rhombohedral Bi$_6$UO$_{12}$ [R$\bar{3}$, #148] was studied in HSE06, where its electron Fermi-surface complexity factor calculated with the HSE06 hybrid functional equals 0.5, its m$_e$* (HSE06, lightest direction) equals 23.41 m₀, its effective mass m* of electrons along the axis of largest mass from the HSE06 hybrid functional equals 41.8 m₀, its HSE06 minimum direct CB1–CB2 splitting near the CBM equals 0.18 eV, its assured electron Fermi-surface complexity factor N$_v$*K* at the HSE06 level equals 0.5 and its assured conduction-band density of states effective mass at the HSE06 level equals 10.61 m₀. Within HSE06, cubic Mg$_6$TiO$_8$ [Fm$\bar{3}$m, #225] is found to have an electron Fermi-surface complexity factor calculated with the HSE06 hybrid functional of 6.2, a m$_e$* (HSE06, lightest direction) of 3.97 m₀, an effective mass m* of electrons along the axis of largest mass from the HSE06 hybrid functional of 3.97 m₀, a HSE06 minimum direct CB1–CB2 splitting near the CBM of 0.00 eV, an assured electron Fermi-surface complexity factor N$_v$*K* at the HSE06 level of 3.9 and an assured conduction-band density of states effective mass at the HSE06 level of 8.13 m₀. Within HSE06, tetragonal AgCd$_2$AlO$_4$ [I$\bar{4}$2m, #121] is found to have an electron Fermi-surface complexity factor calculated with the HSE06 hybrid functional of 1, a m$_e$* (HSE06, lightest direction) of 0.29 m₀, an effective mass m* of electrons along the axis of largest mass from the HSE06 hybrid functional of 0.29 m₀, an assured electron Fermi-surface complexity factor N$_v$*K* at the HSE06 level of 1, an assured conduction-band density of states effective mass at the HSE06 level of 0.28 m₀ and a minimum direct CB1–CB2 splitting near the CBM (HSE06, up to 5 eV) of 4.99 eV. Within HSE06, rhombohedral ordered Ba$_{0.5}$Sr$_{0.5}$O [R$\bar{3}$m, #166] is found to have an electron Fermi-surface complexity factor calculated with the HSE06 hybrid functional of 3.5, a m$_e$* (HSE06, lightest direction) of 0.50 m₀, an effective mass m* of electrons along the axis of largest mass from the HSE06 hybrid functional of 0.55 m₀, an assured electron Fermi-surface complexity factor N$_v$*K* at the HSE06 level of 3.5, an assured conduction-band density of states effective mass at the HSE06 level of 1.20 m₀ and a minimum direct CB1–CB2 splitting near the CBM (HSE06, up to 5 eV) of 3.32 eV. Within HSE06, orthorhombic Zn$_3$MoN$_4$ [Pmn2$_1$, #31] is found to have an electron Fermi-surface complexity factor calculated with the HSE06 hybrid functional of 2.5, a m$_e$* (HSE06, lightest direction) of 1.48 m₀, an effective mass m* of electrons along the axis of largest mass from the HSE06 hybrid functional of 2.58 m₀, a HSE06 minimum direct CB1–CB2 splitting near the CBM of 0.01 eV, an assured electron Fermi-surface complexity factor N$_v$*K* at the HSE06 level of 1.6 and an assured conduction-band density of states effective mass at the HSE06 level of 2.54 m₀. Within HSE06, tetragonal Sr$_2$GaTaO$_6$ [I4/m, #87] is found to have an electron Fermi-surface complexity factor calculated with the HSE06 hybrid functional of 1, a m$_e$* (HSE06, lightest direction) of 1.12 m₀, an effective mass m* of electrons along the axis of largest mass from the HSE06 hybrid functional of 2.00 m₀, a HSE06 minimum direct CB1–CB2 splitting near the CBM of 0.04 eV, an assured electron Fermi-surface complexity factor N$_v$*K* at the HSE06 level of 1 and an assured conduction-band density of states effective mass at the HSE06 level of 1.60 m₀. Within HSE06, monoclinic TiW$_2$O$_8$ [C2/c, #15] is found to have an electron Fermi-surface complexity factor calculated with the HSE06 hybrid functional of 2, a m$_e$* (HSE06, lightest direction) of 1.29 m₀, an effective mass m* of electrons along the axis of largest mass from the HSE06 hybrid functional of 2.59 m₀, a HSE06 minimum direct CB1–CB2 splitting near the CBM of 0.09 eV, an assured electron Fermi-surface complexity factor N$_v$*K* at the HSE06 level of 1 and an assured conduction-band density of states effective mass at the HSE06 level of 1.63 m₀. Within HSE06, orthorhombic Ba$_2$In$_2$O$_5$ [Ima2, #46] is found to have an electron Fermi-surface complexity factor calculated with the HSE06 hybrid functional of 1, a m$_e$* (HSE06, lightest direction) of 0.27 m₀, an effective mass m* of electrons along the axis of largest mass from the HSE06 hybrid functional of 0.31 m₀, a HSE06 minimum direct CB1–CB2 splitting near the CBM of 2.47 eV, an assured electron Fermi-surface complexity factor N$_v$*K* at the HSE06 level of 1 and an assured conduction-band density of states effective mass at the HSE06 level of 0.29 m₀.